| Crystal | Space group | System | Functional | Remark | Result |
|---|---|---|---|---|---|
| amorphous In-Ga-O with In:Ga = 3:1 | - | O atom (of those within 4 Å) whose 1s level changes most at an O vacancy (charge +2) | LAK ΔSCF on r²SCAN geometries | not checked against measurements; a learned potential made the glass; without the cell's charged background, about 0.2 eV higher per unit of positive charge; some sites aren't minima in HSE06; some sites include a lasting rearrangement of the glass | mean O 1s binding-energy shift of the 6 sites coordinated by 3 In and 1 Ga, referenced to the mean for O in the defect-free film 0.46 eV; avg. ΔBE(O 1s) (8 sites bonded to 4 In, vs. mean O BE of the defect-free film) 0.43 eV |
| gas-phase Ir(hfac)(CO)2 + HCOOH ⟶ Ir(HCOO)(CO)2 + Hhfac | - | Hhfac: hexafluoroacetylacetone (enol), hfac: hexafluoroacetylacetonate | PW6B95-D3(BJ)//ωB97X-D3(BJ) | the same calculation in ωB97M-V missed its lab check on transition metals' reaction enthalpies | molar reaction enthalpy ΔrH at T = 298 K 53.6 kJ mol⁻¹ |
| alpha-Al2O3 | R-3c | Ca on Al's site next to Zn on Al's site, charge -1, spin 1/2, about C1 symmetry, nucleus: O with 4 Al at 1.85 to 1.98 Å, 2.58 Å from the atom with the most spin | PBEsol on HSE06 geometries | - | ¹⁷O Fermi contact term -3.28 MHz; uniaxial hyperfine constant b of the oxygen-17 nucleus (A∥ = a + 2b) -7.25 MHz; quadrupolar coupling constant χ of oxygen-17 1.81 MHz; Voronoi spin population of the atom 0.043 electrons |
| clausthalite (lead monoselenide) | - | F interstitial defect (F_i), optimal growth conditions for doping, F at -3.23 eV on a chemical-potential scale where the pure element is 0 | r²SCAN+rVV10 with HSE06 band edges | a lower state may be missing; not checked against measurements | ΔEf(q = -1) with the Fermi energy at the VBM 0.92 eV; formation energy (EF = Eg/2) 0.56 eV |